| Crystal | Space group | Theory | Volume-normalized absorption cross section of a small nanosphere in water (400–700 nm) [μm²/μm³] | Volume-normalized absorption cross section of a small nanosphere in water (700–1350 nm) [μm²/μm³] |
|---|---|---|---|---|
| Sr2Pd4Sn3Si | P-4m2 | r2SCAN | 39 | 4.0 |